Simulation summary

Hf4MoPd(110) surface (P4/mmm, no. 123), t_film = 4.7 Å by HSE06 (remark: doubtful: it includes the strain energy of another functional's geometry) -> surface formation energy 1.8 J/m²
CrIr5, (10-10) film, about 12 Å thick ({11-20} on the underlying hexagonal axes) by r²SCAN (remark: doubtful: a missing or small moment may come from starting with too little spin, or none) -> mean density of states in a window of roughly ±0.2 eV centred on EF 1.190 states/eV per atom
B11 TiAu, sodium replacing titanium, 1 in every 16 substituted by HSE06 -> ΔE_sub 3.0 eV
YScPt2 (Fm-3m, no. 225), manganese replacing scandium, 1 in every 8 substituted by PBEsol+DMFT -> largest persistent d-electron local moment in the paramagnet 3.972 Bohr magnetons, largest equal-time local magnetic moment of any d shell 4.039 Bohr magnetons
Zr6FeSn2 (P-62m) by r2SCAN-L -> mean density of states in a window of roughly ±0.4 eV centred on EF 1.056 states/eV per atom
Zn2Ga3Al3 (Immm), (010) surface, 9.9 Å film by optB88-vdW (remark: doubtful) -> mean density of states in a window of roughly ±0.2 eV centred on EF 0.383 states/eV per atom
TiMoSi(001) surface (Pnma, no. 62), t_film = 8.0 Å by HSE06 -> mean density of states in a window of roughly ±0.2 eV centred on EF 0.376 states/eV per atom
TiRh2 (Cmmm), (100) surface, 7.6 Å film by r2SCAN+SOC (remark: doubtful: it includes the strain energy of another functional's geometry) -> surface formation energy 2.6 J/m²
MgZrRhIn (F-43m), neutral Mg-on-Zr antisite, 32-atom cell, from the pure elements by r2SCAN+rVV10 (remark: doubtful: it includes the strain energy of another functional's geometry) -> formation enthalpy 1.6 eV
Nb2Pt(101) surface (I4/mcm, no. 140), t_film = 10.0 Å by r²SCAN -> work function φ 4.3 eV
KY2MnO5 (Immm) by HISS (remark: doubtful) -> computed bandgap energy 2.1 eV
LaCu2GaSn (P4/nmm), (100) surface, 6.6 Å film by HSE06 -> mean density of states in a window of roughly ±0.2 eV centred on EF 0.617 states/eV per atom
spinel ZnGa2O4 (Fd-3m), Se substituting for Zn, 1 in 4 by DD-RSH-CAM -> computed largest energy gap near the Fermi level 3.372 eV, computed HOMO-LUMO energy gap ΔEHL 3.372 eV
Ti3GaC (Cmmm, no. 65), neutral missing carbon atom, 30-atom cell, μi = μi(pure element) by r2SCAN+D3(BJ)-ATM -> formation enthalpy 2.7 eV
RbNaZnS2 (C2/c), (100) surface, 10.1 Å film by r2SCAN+SOC (remark: doubtful: it includes the strain energy of another functional's geometry) -> surface formation energy 0.5 J/m²
Sc4RuCu2Ga(10-10) surface (R-3m, no. 166), t_film = 5.3 Å by HSE06 -> mean density of states in a window of roughly ±0.2 eV centred on EF 0.470 states/eV per atom
TiP2O6F2 (P-3m1), sheet, 2 layers by HSE06+D3 -> CBM effective mass 0.98 m_0
ScTa2Ru(010) surface (Immm, no. 71), t_film = 6.7 Å by PBEsol -> surface formation energy 2.4 J/m²
Ta4FePt(101) surface (P4/mcc, no. 124), t_film = 7.9 Å by r²SCAN -> mean density of states in a window of roughly ±0.2 eV centred on EF 0.899 states/eV per atom
Zr6CuSb2 (P-62m, no. 189), indium replacing antimony, x_In = 25% by HSE03 -> mean density of states in a window of roughly ±0.4 eV centred on EF 0.750 states/eV per atom
MnBiO4 (Cmmm), (010) surface, 10.1 Å film by PET-OMat-S (machine-learned potential) -> surface formation energy 0.7 J/m²
CuInAl (Ima2, no. 46) by MS2 -> mean density of states in a window of roughly ±0.4 eV centred on EF 0.341 states/eV per atom
SnS2 (I41/amd), Ta substituting for Sn, 1 in 8 by PET-OMat-S (machine-learned potential) -> ΔE_sub -1.4 eV
Ta3W (P4/mmm) by PBEsol -> mean density of states in a window of roughly ±0.4 eV centred on EF 1.064 states/eV per atom, GH 73.36 GPa, aggregate Young's modulus Y (VRH) 199.1 GPa, VRH Poisson's ratio 0.357, longitudinal sound velocity vl (polycrystalline) 4.319 km s⁻¹, transverse acoustic velocity vT in polycrystalline form 2.038 km s⁻¹
MnBiSe2Br(010) surface (Pnma, no. 62), t_film = 8.0 Å by r2SCAN+rVV10 (remark: not the ground state) -> VBM depth below vacuum 5.5 eV
Tl2GeSe3 (P-1, no. 2), sulfur replacing selenium (site 2 of 3), 1 in every 18 substituted by LDA -> computed largest energy gap near the Fermi level 1.018 eV, computed HOMO-LUMO energy gap ΔEHL 1.018 eV [observed: undoped Tl2GeSe3 (triclinic, P-1): band gap = 1.7 eV]
Ba5In2Sn (Fmmm, no. 69), gallium replacing tin, 1 in every 4 substituted by r²SCAN -> ΔE_sub 1.4 eV
YFeF6 (C2/m), (100) surface, 7.9 Å film by HSE06 -> VBM depth below vacuum 10.4 eV
ZrNi2Si2 (I4/mmm, no. 139) by r2SCAN+rVV10 -> mean density of states in a window of roughly ±0.4 eV centred on EF 0.583 states/eV per atom
In5Ga2P6As (P1, no. 1), neutral missing indium atom (site 2 of 5), 28-atom cell, μi = μi(pure element) by r2SCAN+rVV10 -> formation enthalpy 4.7 eV
Ba3SrBi2S (Immm, no. 71) by HSE06 -> average bond length from Ba to its 2 closest atoms 3.221 Å
LaCu2SnSb, (110)-cut slab, ~9 Å thick ({100} of the parent tetragonal lattice), outermost Cu replaced by Au by r²SCAN -> mean density of states in a window of roughly ±0.2 eV centred on EF 0.392 states/eV per atom